ScAlN2(100) [wurtzite (11-20)]/MgBe2N2(0001) interface by r2SCAN+rVV10 with HSE06 band edges => valence-band offset (film minus the substrate) -0.24 eV, conduction-band offset (film minus the substrate) -1.46 eV
CaHI(001)/Au2O3(110) interface by r2SCAN+rVV10 with HSE06 band edges => valence-band offset (film minus the substrate) 0.57 eV, conduction-band offset (film minus the substrate) 1.99 eV